| formula | case | method | remark | result |
|---|---|---|---|---|
| NH2O⁻ attack on a Si(OSiH3)2F-OSiH3 cluster representing SiO2 with Si–O bond rupture in aqueous medium | 3 further explicit waters, etchant at 1 mol/L, associative path | ωB97M-V/SMD//B3LYP-D4 | this method missed its lab check | Gibbs free energy barrier at 25 °C (largest rise from the reactants or any preceding minimum) 60.0 kJ/mol; log10(k_Eyring/s⁻¹) per bond at 25 °C with 1 mol/L etchant 2.3 |
| SiON wet-etch step in which HF and H3O⁺ jointly cleave the Si-O bond of the model cluster Si(OSiH3)2(NH2)-OSiH3 in water | 3 further explicit waters, etchant at 1 mol/L, its parts already together, an alternative to the lowest path found, associative path | ωB97M-V/C-PCM//B3LYP-D4 | this method missed its lab check | Gibbs free energy barrier at 25 °C (largest rise from the reactants or any preceding minimum) 32.2 kJ/mol |
| oxidation by aqueous peracetic acid (PAA) of the Ge–Ge bond in germanium modeled as a GeF3–GeH3 cluster | 3 further explicit waters, etchant at 1 mol/L, multistep oxidation | ωB97M-V/C-PCM//B3LYP-D4 | this method missed its lab check; B3LYP-D4 and ωB97M-V disagree, so the saddle may be misplaced; ωB97M-V's barriers for Ge and SiGe are far above those from measured etch rates | Gibbs free energy barrier at 25 °C (largest rise from the reactants or any preceding minimum) 79.1 kJ/mol; log10(k_Eyring/s⁻¹) per bond at 25 °C with 1 mol/L etchant -1.1 |
| the aqueous cleavage of the Si-O bond of Si(OSiH3)2(OH)-OSiH3 (a cluster model of SiO2) by water (helped by HF) | 3 further explicit waters, etchant at 1 mol/L, an alternative to the lowest path found, associative path | ωB97M-V/C-PCM//B3LYP-D4 | this method missed its lab check | Gibbs free energy barrier at 25 °C (largest rise from the reactants or any preceding minimum) 99.4 kJ/mol |